With evGW0 from r²SCAN, we obtain for GaInOs (#43) a lowest direct quasiparticle bandgap at the evGW₀ level of 1.05 eV.
Calculations on ordered Mg0.75Zn0.25O (#47) with evGW0 from r²SCAN yield a lowest direct quasiparticle bandgap at the evGW₀ level of 6.80 eV.